Q: What does DFT-PBEsol give for the band of the C-H stretch of CH3 bonded to C (the highest in wavenumber of 3 such; one mode per cell) at the reacting site after the step Hf(NEtMe)4 → Hf(NEtMe)3* + NEtMe* on clean (0001) surface of the β polymorph of Si₃N₄ (1.5 nm² surface cell) (remark: such values missed their lab check in r2SCAN+rVV10; the product may have lower forms)?
A: The ω_harm is 3045 1/cm.

Q: What does DFT-PBEsol give for Ca₂HfO₄ in the Ruddlesden-Popper structure (stress-free, space group Pbca, the ideal Ruddlesden-Popper cell's axes a ≤ b) (remark: the same calculation in PBEsol on the r2SCAN+rVV10 structure missed its lab check)?
A: The clamped-ion permittivity ε∞,a is 4.06, the electronic dielectric constant ε∞ along b is 4.06 and the electronic (ion-clamped) permittivity along c is 3.99.

Task: estimate the RPBE result for Ru on Ni's site next to a vacancy of Ni in Ni (space group Fm-3m) (in the lowest form on its migration path).
Answer: m_loc (solute) 0.9 μ_B and defect-induced magnetic moment change ΔM -0.2 μ_B

Task: estimate the DFT-PBEsol result for gadolinium- and germanium-doped Pca2_1 ZrO₂ with the two dopants on 6.25% and 3.12% of the cation sites respectively and 1.56% of the O sites vacant for charge compensation (zero pressure, single Zr₂₉Gd₂GeO₆₃ SQS realization, uniform (no nucleation or domain walls) switching through the tetragonal phase) (remark: not checked against measurements; probably an upper bound).
Answer: polarisation switching barrier 28.7 meV per formula unit

Task: estimate the optB88-vdW//rev-vdW-DF2 result for the reaction Al(N(CH3)2)3* → Al(N(CH3)2)2* + N(CH3)2* on Al-terminated RuAl(100) (remark: this method puts whole depositions too far uphill).
Answer: reaction energy relative to isolated adsorbed species, without coadsorbate interactions 0.36 eV

Q: What does PBE0-D3(BJ) give for the gas-phase reaction Ba(hfac)2 + H2O → Ba(OH)(hfac) + Hhfac (hfac: hexafluoroacetylacetonato) (remark: not checked against measurements)?
A: The ΔH_rxn at 298 K is 129.0 kJ mol⁻¹ and the molar reaction entropy Δ_rS_m at 298 K and 1 bar is 48 J/(mol K).

Task: estimate the DFT-r2SCAN result for yttrium- and gadolinium-doped Pca2_1 HfO₂ with the two dopants on 3.12% and 3.12% of the cation sites respectively and 1.56% of the O sites vacant for charge compensation (fully relaxed, one Hf₃₀YGdO₆₃ special quasirandom structure (SQS), single-domain, x_1 along the long axis and x_3 along P, with P referenced to fluorite) (remark: not checked against measurements).
Answer: piezoelectric tensor component d33 -1.7 pm/V, piezoelectric tensor component d31 -3.3 pm/V, piezoelectric tensor component d32 -1.9 pm/V, piezoelectric tensor component d15 -3.3 pm/V, piezoelectric tensor component d24 6.4 pm/V and d33,f piezo coefficient of a clamped thin film (c-axis direction) -3.27 pm/V

Q: What does DFT-r2SCAN give for an In atom (neighbours O at 2.11, 2.13, 2.15 and 2.19 Å; H at 1.83 Å; nearest metal Ga at 3.09 Å; 1.83 Å from the defect) at an O vacancy holding one H (charge +1; as H on metal; the missing O was bonded to 1 In and 3 Ga; nearest metals Ga at 2.1 Å, Ga at 2.1 Å, In at 2.2 Å, Ga at 2.4 Å and Ga at 3.2 Å) in amorphous In-Ga oxide (In:Ga = 1:2) (remark: not checked against measurements; a learned potential made the glass; without the cell's charged background, about 0.2 eV higher per unit of positive charge; with the core hole its sign may differ)?
A: The initial-state In 1s core-level binding energy shift relative to the In average in the defect-free film is 0.38 eV and the In 1s binding energy shift in the initial-state approximation, relative to the same atom without the defect is 0.06 eV.